## monoclinic CrCsP₂Se₇ [C2], P = 1.5 GPa
DFT (PBE) results
largest P–ligand distance in the first coordination shell: 2.318 angstrom
volume change: -10.83 %

## orthorhombic ordered Ta₀.₅Nb₀.₅P [Pmm2], under uniaxial strain of -0.5% in the [100] direction
DFT (PBEsol) results
largest P–ligand distance in the first coordination shell: 2.523 angstrom
mean transverse strain ε_trans: 0.133 %

## Nb2AsP [Imm2]
DFT (PBEsol) results
largest P–ligand distance in the first coordination shell: 2.548 angstrom

## monoclinic ordered In₀.₄Ga₀.₂Al₀.₄P [Cm], -1% (010) biaxial strain
DFT (PBE) results
largest P–ligand distance in the first coordination shell: 2.559 angstrom
strain perpendicular to the (010) plane: 0.639 %

## triclinic O₈P₄Zr₇ [P1̄], under uniaxial strain of +1.5% in the [010] direction
r2SCAN meta-GGA results
largest P–ligand distance in the first coordination shell: 2.746 angstrom
mean transverse strain ε_trans: -0.441 %